Calculated properties

formula	symmetry	system	functional	remark	result
an adatom of Pt on free-standing monolayer 1T-ZrSe2	-	-	hybrid DFT (HSE06)	such sites, shapes and spins missed their lab check	minimum Pt–Se distance for defect charge +2 2.41 angstrom; vertical distance of Pt above the outermost atomic plane, charge +2 0.37 angstrom; Pt Bader charge, charge state +2 -0.36 e; net magnetic moment from spin at q = 0 0.0 μ_B; minimum Pt–Se distance for defect charge 0 2.44 angstrom; vertical distance of Pt above the outermost atomic plane, charge 0 0.39 angstrom
ordered Mg0.25Zn0.75Se	P-43m, cubic	platinum at an interstitial site (Pt_{i}), an ordered alloy	DFT (r2SCAN)	this charge state isn't settled	d_NN(Pt–Se) at q = +2 2.60 angstrom
ordered Mg0.125Zn0.875Se	F-43m, cubic	magnesium-site platinum (PtMg), an ordered alloy	DD-RSH-CAM	-	d_NN(Pt–Se) at q = -2 2.38 angstrom; off-center displacement of Pt (charge state -2) 1.05 angstrom